{"compound": "Sb2Se", "space_group": "P-3m1", "method": "r2SCAN+D4", "shear modulus [GPa]": 21, "Young's modulus [GPa]": 52}
{"compound": "Bi4GeTe6S", "space_group": "P-3m1", "method": "r2SCAN+rVV10", "shear modulus [GPa]": 21, "Young's modulus [GPa]": 51}
{"compound": "ThTa2O7", "space_group": "Imma", "method": "r2SCAN meta-GGA", "shear modulus [GPa]": 98, "Young's modulus [GPa]": 242}
{"compound": "Ca3ZnMnO6", "space_group": "R-3c", "method": "r2SCAN meta-GGA", "shear modulus [GPa]": 75, "Young's modulus [GPa]": 191}
{"compound": "Bi3RuNb12O36", "space_group": "P1", "method": "r2SCAN meta-GGA", "shear modulus [GPa]": 62, "Young's modulus [GPa]": 146}
{"compound": "Rh2HfIn", "space_group": "I4/mmm", "method": "r2SCAN meta-GGA", "shear modulus [GPa]": 82, "Young's modulus [GPa]": 216}
{"compound": "LT-ZrMo2O8", "method": "r2SCAN meta-GGA", "shear modulus [GPa]": 26, "Young's modulus [GPa]": 68}
{"compound": "Nb5W4", "space_group": "I4/mmm", "method": "r2SCAN meta-GGA", "shear modulus [GPa]": 69, "Young's modulus [GPa]": 187}
{"compound": "ZrCoGa", "space_group": "P-62m", "method": "r2SCAN+rVV10", "shear modulus [GPa]": 75, "Young's modulus [GPa]": 192}
{"compound": "Y2Sc3Pd4Si6", "space_group": "Immm", "method": "r2SCAN meta-GGA", "shear modulus [GPa]": 67, "Young's modulus [GPa]": 169}
{"compound": "RhPd2", "space_group": "I4/mmm", "method": "r2SCAN meta-GGA", "shear modulus [GPa]": 89, "Young's modulus [GPa]": 233}
{"compound": "L12 Pt3Al", "method": "r2SCAN meta-GGA", "shear modulus [GPa]": 100, "Young's modulus [GPa]": 265}
{"compound": "Sc4Ga3Si", "space_group": "Pmm2", "method": "r2SCAN meta-GGA", "shear modulus [GPa]": 57, "Young's modulus [GPa]": 141}
{"compound": "beta-Mn2V2O7", "space_group": "C2/m", "method": "r2SCAN+U", "shear modulus [GPa]": 34, "Young's modulus [GPa]": 92}
{"compound": "Ba16BeMn7I48", "space_group": "P-1", "method": "r2SCAN+U+rVV10", "shear modulus [GPa]": 9, "Young's modulus [GPa]": 24}
{"compound": "Zn2Ni3SnO8", "space_group": "C2/m", "method": "r2SCAN meta-GGA", "shear modulus [GPa]": 69, "Young's modulus [GPa]": 185}